Computed values

Ca$_2$SiO$_4$ (P2$_1$/c) by r²SCAN => computed band-gap energy 5.3 eV
SnSiS$_3$ (Pnma) by HSE => computed band-gap energy 2.2 eV
Rb$_2$H$_2$TeO$_5$ (P$\bar{1}$) by HSE => computed band-gap energy 4.5 eV
Sc$_8$AgK$_7$Cl$_{16}$F$_{16}$ (Fmm2) by HSE => computed band-gap energy 5.1 eV
SnRbBr$_3$ (Pna2$_1$) by HSE => computed band-gap energy 1.7 eV
FeAsP$_3$ (P2$_1$) by HSE => computed band-gap energy 1.2 eV
BeBaS$_2$ (C2/c) by HSE => computed band-gap energy 3.5 eV
Ir$_2$Ni$_2$Tb$_2$As$_3$ (I$\bar{4}$m2) by r²SCAN (remark: 4f levels left out) => computed band-gap energy 0.0 eV